First-principles data

crystal, symmetry, case, method, remark, result
perovskite TiLaO₃, Pnma, "(100) surface plane, terminated by 2 O, with La beneath", DFT (r2SCAN), -, tensile surface stress averaged over directions 2.4 N/m
hexagonal Ni₂PTe₂, P6₃/mmc, -, r²SCAN+rVV10, -, nearest neighbours (Ni–Ni) 2.36 Å; nearest neighbours (Ni–P) 2.37 Å; nearest neighbours (Ni–Te) 2.53 Å
cubic Dy₂O₃, Ia-3, P_O, r²SCAN with HSE06 band edges, further charges may be stable; 4f levels left out, transition level above valence band (+3/+1) 2.31 eV; transition level below conduction band (+3/+1) 3.17 eV; transition level above valence band (+1/-1) 3.38 eV; transition level below conduction band (+1/-1) 2.10 eV
monoclinic UPb₂TeO₈, P2₁/c, "(010) surface plane, O-terminated, with Pb beneath, from the bulk band edges", DFT (r2SCAN), -, ionization potential 6.21 eV